[r²SCAN on r²SCAN+rVV10 geometries] free-standing (100) slab of tetragonal (P42/nmc) HfO₂ with 8 cation layers, (a, b, c) = (3.6, 3.6, 5.2) Å for indexing, 2:1 Cl-for-O exchange on both faces, 1 O replaced per face per 37 Å² cell (remark: not checked against measurements; it may have no barrier to the lower form; only metastable): specific surface energy (mean of both faces, relative to the crystal and free HCl and H2O at 0 K) = 0.6 J/m^2, energy with respect to the bulk monoclinic (P21/c) phase and isolated HCl and H₂O molecules at 0 K = 309.5 meV per cation, magnitude of the vacuum-level step across the film = 0.00 eV